First-principles data

3C-SiC [F-43m]
functional: diffusion Monte Carlo on cohesion (with LDA's fixed nodes)
DMC cohesive energy: 6.48 eV per atom
experiment: cohesive energy 6.15 eV per atom (zincblende)

tetragonal CsPb₂Br₅
functional: diffusion Monte Carlo on cohesion (with LDA's fixed nodes)
DMC cohesive energy: 3.05 eV per atom

Be₃As₂ [I4₁/acd]
functional: diffusion Monte Carlo on cohesion (with LDA's fixed nodes)
DMC cohesive energy: 3.25 eV per atom

cubic Be₃N₂
functional: diffusion Monte Carlo on cohesion (with LDA's fixed nodes)
DMC cohesive energy: 5.15 eV per atom

S [R3̄]
functional: diffusion Monte Carlo on cohesion (with LDA's fixed nodes)
DMC cohesive energy: 2.83 eV per atom
experiment: S (Fddd): cohesive energy 278.81 kJ/mol, or 2.8896 eV per atom (enthalpy of atomisation)

(ClO2F)2(Cl2)(ClF3)2 [P-1]
functional: diffusion Monte Carlo on cohesion (with LDA's fixed nodes)
DMC cohesive energy: 1.59 eV per atom

BrF2 [P1]
functional: diffusion Monte Carlo on cohesion (with LDA's fixed nodes)
DMC cohesive energy: 1.60 eV per atom

AsSeI [P3m1]
functional: diffusion Monte Carlo on cohesion (with LDA's fixed nodes)
DMC cohesive energy: 2.29 eV per atom

MgBe₂As₂ [P3̄m1]
functional: diffusion Monte Carlo on cohesion (with LDA's fixed nodes)
DMC cohesive energy: 3.24 eV per atom

BeSe₂O₅ [C2]
functional: diffusion Monte Carlo on cohesion (with LDA's fixed nodes)
DMC cohesive energy: 4.01 eV per atom

YAlO₃ [Pnma]
functional: diffusion Monte Carlo on cohesion (with LDA's fixed nodes)
DMC cohesive energy: 6.98 eV per atom

ClF₃ [Pnma]
functional: diffusion Monte Carlo on cohesion (with LDA's fixed nodes)
DMC cohesive energy: 1.40 eV per atom

SbNS₂F₆ [C2/m]
functional: diffusion Monte Carlo on cohesion (with LDA's fixed nodes)
DMC cohesive energy: 3.47 eV per atom

Sb2O5 [C2/c]
functional: diffusion Monte Carlo on cohesion (with LDA's fixed nodes)
DMC cohesive energy: 4.28 eV per atom
experiment: cohesive energy 4.2 eV per atom

ClF [P21/c]
functional: diffusion Monte Carlo on cohesion (with LDA's fixed nodes)
DMC cohesive energy: 1.30 eV per atom

Mg₄Sb₂O₉ [P3̄c1]
functional: diffusion Monte Carlo on cohesion (with LDA's fixed nodes)
DMC cohesive energy: 4.89 eV per atom